{"formula": "V_O near the a-La2O3/a-SiO2 interface", "case": "0.3 Å from interface 1 in a-SiO2, coordinated by 2 La and 1 Si", "xc": "HSE06", "remark": "one site in one model; a metastable level; not converged with the cell's size; this method missed its lab check; includes rebonding", "ΔQ (+2/+1) [amu^½ Å]": 21.6}
{"formula": "non-crystalline In–Ga–Zn oxide with [In]:[Ga]:[Zn] = 2:1:2", "case": "O atom (bonded to 1 In, 1 Ga and 2 Zn; 3.52 Å from the defect) at interstitial H (charge -1; as a hydroxyl; nearest metals Zn at 2.6 Å, Zn at 2.7 Å, In at 2.7 Å, Ga at 3.0 Å and Zn at 3.2 Å)", "xc": "r2SCAN", "remark": "such values missed their lab check; a learned potential made the glass; it may ionize in a larger cell; metals trap two of the electrons, and in HSE06 such forms are almost never as stable as charge +1; includes a lasting rearrangement of the glass", "electric quadrupole coupling constant C_Q of the O-17 nucleus [MHz]": -2.98, "asymmetry parameter of the nuclear quadrupole interaction": 0.34}
{"formula": "hydroxylated monoclinic HfO2(-111), with 2.3 terminal OH and 2.3 bridging OH per nm²", "case": "band of the wag of CH2 bonded to C and Ga (mixed with the rock of CH3 bonded to C; 2 modes per cell) at the reacting site after the step O-H* + GaEt3 → O-GaEt2* + C2H6, 1.3 nm² cell", "xc": "rev-vdW-DF2", "remark": "not checked against measurements; the product may have lower forms", "infrared intensity per cell for polarization perpendicular to the surface [km/mol]": 0.3}
{"formula": "zircon (ZrSiO4)", "case": "N dopant on an O site (N_O), spin state with total moment 1 μB for defect charge 0 and 0 μB for defect charge -1", "xc": "r2SCAN", "remark": "such barriers missed their lab check, and real ones can be far lower", "classical electron trapping barrier from configuration-coordinate potential energy curves, defect charge 0 before capture [eV]": 1.39, "Marcus barrier for electron capture in charge state 0 [eV]": 1.28, "Marcus barrier for hole capture in charge state -1 [eV]": 0.07}
{"formula": "outward silicon transport at the (111)-oriented palladium surface", "case": "1.7 Si/nm², subsurface (2.15–4.3 Å) → surface, most stable sites", "xc": "rev-vdW-DF2", "remark": "not checked against measurements; metastable, as a structure with a displaced host atom lies lower; the saddle leads to a state with a displaced host atom; not the effective barrier, as the route passes a lower minimum that would trap the atom", "energy of the saddle point relative to the starting site, without zero-point energy [eV]": 0.37}
{"formula": "aqueous half-reaction [WOF2(OH)2]⁻ + H2O + e⁻ ⇌ [WF2(OH)4]²⁻", "xc": "LC-ωPBE-D3(BJ)/SMD//B3LYP-D4 with no outer waters and a literature proton hydration energy", "remark": "the same calculation in ωB97M-V/SMD missed its lab check; the method's mean absolute error on like measurements is 0.44 V", "standard reduction potential E° versus the standard hydrogen electrode [V]": -1.68}
{"formula": "amorphous Ga-Zn mixed oxide with a molar Ga-to-Zn ratio of 1:1", "case": "Zn atom (bonded to 4 O; to 5 O without the defect; 1.90 Å from the defect) at an O vacancy (charge 0; the missing O was bonded to 1 Ga and 2 Zn; nearest metals Zn at 1.4 Å, Ga at 1.7 Å, Zn at 1.9 Å, Ga at 3.1 Å and Ga at 3.4 Å)", "xc": "HSE06 on r²SCAN geometries", "remark": "such values missed their lab check; a learned potential made the glass", "⁶⁷Zn quadrupole coupling constant (C_Q) [MHz]": -11.0}
{"formula": "alpha-Al2O3", "case": "interstitial Fe atom (Fe_i), charge state +1, 3 unpaired electrons, free-carrier scattering neglected, defect concentration 1 × 10²⁰ cm⁻³, directionally averaged", "xc": "r²SCAN + T-matrix and Boltzmann transport", "remark": "this method missed its lab check on dopants that give free carriers; the defect's scattering is probably a little low; leaves out scattering by the defect's spin or reorientation", "thermal conductivity (lattice part, 200 K) [W/mK]": 45.1, "thermal conductivity (lattice part, 400 K) [W/mK]": 21.1, "thermal conductivity (lattice part, 600 K) [W/mK]": 14.6}
{"formula": "bare Ru(10-10) surface", "case": "etch step SF6(g) → 2 F (each on 2 Ru) + SF4 (on 1 Ru), where the SF4 is held only through its F, with no bond from its S to the surface (SF6 breaking its S-F bond), 0.92 nm^2 surface supercell", "xc": "r²SCAN+rVV10", "remark": "not checked against measurements; r2SCAN+rVV10's magnetism here may be an artefact", "energy of the transition state relative to the isolated reactants [eV]": -0.20, "transition-state energy relative to the final state, ETS − EFS [eV]": 3.08}
{"formula": "SiCl4 adsorbed on the Co/Si-terminated (100) surface of CoSi precovered with 3.2 Me-amd per nm²", "case": "1.56 nm² cell, Me-amd: N,N'-dimethylacetamidinate", "xc": "optB88-vdW//rev-vdW-DF2", "remark": "the same calculation in rev-vdW-DF2 missed its lab check on clean surfaces; the layer has a lower arrangement that the search missed; the clean surface's cell may differ in width; it binds differently on the clean surface", "adsorption energy penalty vs. the clean surface (positive = weaker binding) [eV]": 0.06}
{"formula": "zinc-blende GaP", "case": "migration of the Hf interstitial, path: the lowest for long-range travel, charge +4", "xc": "r2SCAN", "remark": "not checked against measurements", "migration barrier Em [eV]": 2.33, "migration volume ΔVm = ∂Em/∂P [Å³]": 1.7, "biaxial strain sensitivity of the activation energy for migration, (001) plane, tension positive [meV/%]": -11, "smallest signed change in migration barrier per unit tensile strain over all orientations, uniaxial stress along [110] [meV/%]": -49, "upper limit over orientations of the slope of hopping barrier versus tensile strain, uniaxial loading along [110] [meV/%]": 38}
{"formula": "Al2O3 on (0001)-oriented GaN", "case": "Al atom (bonded to 4 O at 1.73 to 1.82 Å; 4.1 Å from the defect's centre; 4.6 Å into the amorphous Al2O3 from the interface at the Ga face (0001) of GaN) at interstitial H (charge -1; 3.3 Å into the amorphous Al2O3 from the interface at the Ga face (0001) of GaN) in a stack", "xc": "PBEsol ΔSCF on HSE06 geometries", "remark": "atoms' shifts narrowly missed their lab check; one small model of the interface; the glass has partly ordered; includes a wider rearrangement of the stack; the frozen core made Al's shifts 12% off in test molecules", "Al 2p chemical shift relative to the same atom in the absence of the defect [eV]": 0.06, "contribution of initial-state effects to the aluminum 2p XPS shift compared with the same atom without the defect [eV]": 0.06, "Al 2p chemical shift due to final-state effects, relative to the same atom in the defect-free system [eV]": 0.00}
{"formula": "initially bare GaN(10-10), after replacing 2 N by 3 O at 3.0 places per nm²", "case": "0.99 nm^2 surface supercell", "xc": "r²SCAN+rVV10", "⟨q_Bader⟩, added O, CN_Ga = 3 [e]": -1.32, "average O–Ga distance for added O with 3 bonded Ga neighbours [Å]": 1.900}
{"formula": "NbN", "sg": "P-6m2", "case": "interstitial O, most stable site, O next to 3 Nb and 6 N", "xc": "r2SCAN", "remark": "rough, from a coarse k-mesh", "Ω_rel [Å³]": 10.1}
{"formula": "non-crystalline In–Ga–Zn oxide with [In]:[Ga]:[Zn] = 3:2:1", "case": "O atom (bonded to 2 In, 1 Ga and 1 Zn at 1.90 to 2.23 Å), quenched structure 8, no defects", "xc": "r²SCAN with semicore states", "remark": "such values missed their lab check; a learned potential made the glass", "electric quadrupole coupling constant C_Q of the O-17 nucleus [MHz]": 1.80}
{"formula": "Sn-substituted Pca2₁ HfO2, 6.25% of cation sites", "case": "(001) epitaxial film, biaxial strain of 0%, alloy modelled by one Hf30Sn2O64 SQS, spatially uniform switching by oxygen transit through the metal planes, via Pbcm", "xc": "r²SCAN+rVV10", "average volume per cation in the transition-state structure [Å³]": 32.29, "calculated Eg (at the transition state) [eV]": 4.49}
{"formula": "AgBiP2Se6 monolayer isostructural with monolayer CuInP2S6", "case": "relaxed from a polar start, dipole up", "xc": "r2SCAN", "remark": "not checked against measurements; it has no polar well", "E_VBM − E_vac (top side) [eV]": -5.804, "E_CBM w.r.t. the vacuum above the top surface [eV]": -3.968}
{"formula": "ferroelectric Pca2_1 ZrO2(001) film sandwiched between W(110) electrodes under short-circuit conditions", "case": "8 cation planes thick, bcc W strained to fit the film, abrupt single-domain model, polarization counted from cubic fluorite, with 1/2 O removed for each outermost cation at its top interface, polarized toward the top interface", "xc": "PBEsol on r²SCAN+rVV10 geometries", "remark": "not checked against measurements", "top-interface n-type SBH change from its stoichiometric value [eV]": -0.53}
{"formula": "the reaction Ir(CH2CHCH2)* → Ir(CH2CCH2)* + H* on Ir(111) precovered with 5.8 N per nm²", "case": "1.03 nm² cell", "xc": "optB88-vdW//rev-vdW-DF2", "remark": "the same calculation in rev-vdW-DF2 missed its lab check on clean surfaces' barriers; the barrier may be too low, as DFT didn't follow the whole path; DFT didn't follow the whole path", "intrinsic activation energy of the surface step, from the adsorbed reactant [eV]": 1.62, "reverse barrier height, Eb,rev, from products at infinite separation on the surface [eV]": 0.51}
{"formula": "Cs single atom + 2 V_Se2 (adjacent columns) in free-standing 1H-WSe2 monolayer", "xc": "r²SCAN+rVV10", "remark": "this method missed its lab check", "E_ads at the most favorable site, referenced to the isolated atom, positive for binding [eV]": 3.00, "transition-state energy relative to the isolated atom, for passage through the sheet [eV]": 0.40, "most favourable site energy per Cs atom relative to bulk Cs [eV]": -2.22, "relative energy of the pass-through transition state (zero: Cs atom in its bulk) [eV]": 1.18, "lowest-energy-site energy with respect to an adatom on the pristine monolayer [eV]": -1.54, "saddle-point energy for permeation through the sheet, relative to an adatom on the pristine sheet [eV]": 1.86}
{"formula": "rock salt ZnO with Y on 4.17% of the cation sites and compensating vacancies on 2.08% of the cation sites", "case": "stress-free, one quasi-random Zn45Y2O48 cell", "xc": "HSE06 on r²SCAN+rVV10 geometries", "remark": "this method missed its lab check", "calculated Eg (counting any defect levels) [eV]": 2.83}
{"formula": "substitutional nitrogen impurity (N_O) in an amorphous oxide of Ga and Zn in the atomic ratio 1:2", "xc": "DD-PBE0", "remark": "a learned potential made the glass; not checked against measurements, and a related check on crystals missed; a single hole may be bound too weakly", "site-to-site standard deviation of the effective correlation energy U [eV]": 0.57}
{"formula": "amorphous In-Ga mixed oxide with a molar In-to-Ga ratio of 1:5", "case": "O atom (bonded to 3 Ga; 3.58 Å from the defect) at an O vacancy holding one H (charge +1; as H on metal; the missing O was bonded to 3 Ga; nearest metals Ga at 1.9 Å, Ga at 2.2 Å, Ga at 2.5 Å, Ga at 3.4 Å and Ga at 3.4 Å)", "xc": "LAK on r²SCAN geometries", "remark": "such values missed their lab check; a learned potential made the glass; includes a lasting rearrangement of the glass", "electric quadrupole coupling constant C_Q of the O-17 nucleus [MHz]": 4.10}
{"formula": "cubic Ta", "sg": "Im-3m", "case": "B–vacancy complex, CN(B–Ta) = 9, incl. E_f(vacancy), ref. rhombohedral α-B", "xc": "RPBE on rescaled r²SCAN geometries", "remark": "not checked against measurements", "heat of solution without zero-point correction [eV]": 1.83}
{"formula": "gaseous LaEt2(NH2)⁺", "case": "doublet, cation of: amidodiethyllanthanum", "xc": "ωB97X-D3(BJ)", "smallest lanthanum–carbon internuclear separation (central atom to ligand) [Å]": 2.401, "longest La(center)–C(ligand) distance [Å]": 2.877, "distance between La and N [Å]": 2.219, "C–La–C valence angle [°]": 109, "smallest C–La–N bond angle [°]": 106, "maximum bond angle θ(C-La-N) [°]": 111}
{"formula": "the aqueous cleavage of the Si-O bond of Si(OSiH3)3-OSiH3 (a cluster model of SiO2) by HO2⁻ (keeping its O-O bond)", "case": "3 further explicit waters, etchant at 1 mol/L, associative path", "xc": "ωB97M-V/C-PCM//B3LYP-D4", "remark": "this method missed its lab check; the change with temperature is unreliable", "log10 of the Eyring rate constant per bond (s⁻¹) at 80 °C and 1 M etchant": 3.4}
{"formula": "pristine W(110)", "case": "C atom (bonded to 2 H, C and Ru, and to W of the surface) of intact adsorbed RuCpEt(CO)2, adsorbed at an areal density of 0.88/nm²", "xc": "r²SCAN on r²SCAN+rVV10 geometries", "Bader effective charge of carbon in the ground state [e]": -0.26, "q_Bader(C) with the core hole (hole charge included) [e]": -1.08, "number of electrons gained by the adsorbate on core-hole formation from Bader analysis, which overestimates the charge transfer": 0.76}
{"formula": "N in-diffusion at Si-terminated NiSi2(111)", "case": "weakest-bound atom of a 5.9 atoms/nm² N adlayer (3 per supercell), from its preferred adsorption site to its preferred subsurface site in the top 2.58 Å, others still adsorbed", "xc": "BEEF-vdW + harmonic transition-state theory on rescaled rev-vdW-DF2 geometries and vibrations", "remark": "not checked against measurements; the layer reconstructs the surface, and other reconstructions may be lower; a whole plane shifted sideways, so it may depend on the slab's size; the saddle leads to a state with a displaced host atom", "log₁₀(k/s⁻¹) at 200 °C": -1.2, "log₁₀(k/s⁻¹) at 300 °C": 1.3, "log₁₀(k/s⁻¹) at 400 °C": 3.0}
{"formula": "gas-phase dissociative ionization e⁻ + SeCl(NHtBu) → SeCl + NHtBu⁺ (rearranged) + 2 e⁻", "xc": "B2GP-PLYP-D3(BJ)//ωB97X-D3(BJ)", "remark": "not checked against measurements", "0 K thermochemical threshold energy [eV]": 7.48}
{"formula": "β-Si3N4(0001) at surface densities of 6.0 Cl nm⁻² and 6.0 NH nm⁻²", "case": "etch step (*N)2(*NH)SiCl + HF(g) + H2O(g) → (*N)2SiClF + *NH2 + H2O(g) (HF breaking the Si-N back bond (to *NH), with H2O as the proton's relay), supercell cross-section 1.50 nm²", "xc": "HSE06-D3(BJ)//r²SCAN+rVV10 with a ωB97M-V cluster correction", "remark": "not checked against measurements; the path runs on past a lower adduct", "net energy change from isolated reactants to isolated products [eV]": 1.43, "reaction energy from separated reactants to adsorbed products [eV]": 1.22, "desorption energy of the gas-phase product [eV]": 0.21}
{"formula": "post-abstraction complex for MoF5 + SiCl3 → MoF4 + SiCl3F (gas phase)", "case": "in the S = 1 spin state", "xc": "ωB97M-V//ωB97X-D3(BJ)", "remark": "not checked against measurements", "enthalpy at 298 K with respect to the infinitely separated reactants [kJ/mol]": -302.4}
{"formula": "cassiterite (SnO2)", "case": "Cr dopant on a Sn site (Cr_Sn), lowest-energy configuration for each charge state", "xc": "HSE06", "remark": "not checked against measurements", "ΔV_rel (q = -1, EF = EV) [Å³]": -3.9, "charge-state -1 relaxation volume, Fermi level pinned to the conduction band edge [Å³]": -12.7}